- alpha-Al2O3 (#167), H interstitial next to a H interstitial (H_i–H_i), charge +1, spin 1/2, about C1 symmetry, nucleus: H with 1 O at 1.06 Å and 1 H at 1.14 Å, part of the defect, 1.14 Å from the atom with the most spin: HSE (remark: this charge is never the stable one) isotropic ¹H hyperfine coupling a 47.2 MHz, axial ¹H hyperfine coupling b (A∥ = a + 2b) 47.0 MHz, net spin on the atom (in its Voronoi cell) 0.083 electrons, net s spin on the atom (in its PAW sphere) 0.015 electrons, net p spin on the atom (in its PAW sphere) 0.024 electrons
- w-AlN, H interstitial next to the N self-interstitial (H_i–N_i), charge -1, spin 1/2, about Cs symmetry, nucleus: H with 1 N at 1.01 Å, part of the defect, 2.81 Å from the atom with the most spin: HSE (remark: this charge is never the stable one) isotropic ¹H hyperfine coupling a 75.1 MHz, axial ¹H hyperfine coupling b (A∥ = a + 2b) -7.48 MHz, net spin on the atom (in its Voronoi cell) 0.060 electrons, net s spin on the atom (in its PAW sphere) 0.018 electrons, net p spin on the atom (in its PAW sphere) 0.003 electrons
- 4H-SiC (P63mc), C on Si's site next to interstitial H, 4H polytype, charge 0, spin 1/2, on the hexagonal site of Si, about Cs symmetry, nucleus: H with 1 C at 1.09 Å, part of the defect, 1.65 Å from the atom with the most spin: HSE isotropic ¹H hyperfine coupling a -29.4 MHz, axial ¹H hyperfine coupling b (A∥ = a + 2b) 23.2 MHz, net spin on the atom (in its Voronoi cell) 0.054 electrons, net s spin on the atom (in its PAW sphere) -0.007 electrons, net p spin on the atom (in its PAW sphere) 0.010 electrons
- beta-Si3N4, Mg on the Si site next to a H interstitial (Mg_Si–H_i), charge 0, spin 1/2, about Cs symmetry, nucleus: H with 1 N at 1.03 Å and 1 Mg at 2.12 Å, part of the defect, 3.75 Å from the atom with the most spin: DD-PBE0 on HSE06 geometries isotropic ¹H hyperfine coupling a -0.02 MHz, axial ¹H hyperfine coupling b (A∥ = a + 2b) 1.10 MHz, net spin on the atom (in its Voronoi cell) 0.000 electrons
- monoclinic HfO2, F interstitial next to a H interstitial (F_i–H_i), charge -1, spin 1/2, about C1 symmetry, nucleus: H with 1 O at 0.97 Å and 1 Hf at 2.42 Å, part of the defect, 2.42 Å from the atom with the most spin: r2SCAN on HSE06 geometries (remark: this charge is never the stable one) isotropic ¹H hyperfine coupling a 11.1 MHz, axial ¹H hyperfine coupling b (A∥ = a + 2b) 1.76 MHz, net spin on the atom (in its Voronoi cell) 0.013 electrons
- sinoite (Si2N2O), F on the O site next to a H interstitial (F_O–H_i), charge -1, spin 1/2, about Cs symmetry, nucleus: H with 2 Si at 1.76 to 1.77 Å, part of the defect, 1.76 Å from the atom with the most spin: r2SCAN on HSE06 geometries (remark: this charge is never the stable one) isotropic ¹H hyperfine coupling a 272 MHz, axial ¹H hyperfine coupling b (A∥ = a + 2b) 3.35 MHz, net spin on the atom (in its Voronoi cell) 0.187 electrons
- m-ZrO2, H interstitial next to a H interstitial (H_i–H_i), charge +1, spin 1/2, about C1 symmetry, nucleus: H with 1 O at 0.98 Å and 1 Zr at 2.39 Å, part of the defect, 2.39 Å from the atom with the most spin: DD-PBE0 on HSE06 geometries (remark: this charge is never the stable one) isotropic ¹H hyperfine coupling a 6.62 MHz, axial ¹H hyperfine coupling b (A∥ = a + 2b) 2.25 MHz, net spin on the atom (in its Voronoi cell) 0.011 electrons
- alpha-quartz SiO2 (#154), H interstitial (H_i), charge 0, spin 1/2, about C2 symmetry, nucleus: H with 6 O at 2.31 to 2.42 Å and 2 Si at 2.47 Å, part of the defect and with the most spin: r2SCAN on HSE06 geometries (remark: this charge is never the stable one) isotropic ¹H hyperfine coupling a 1450 MHz, axial ¹H hyperfine coupling b (A∥ = a + 2b) 2.34 MHz, net spin on the atom (in its Voronoi cell) 0.817 electrons
- c-Si, substitutional Au dopant next to a H interstitial (Au_Si–H_i), charge -1, spin 1/2, about C1 symmetry, nucleus: H with 1 Au at 1.62 Å, part of the defect, 2.62 Å from the atom with the most spin: r2SCAN on HSE06 geometries isotropic ¹H hyperfine coupling a -9.30 MHz, axial ¹H hyperfine coupling b (A∥ = a + 2b) -1.60 MHz, net spin on the atom (in its Voronoi cell) 0.018 electrons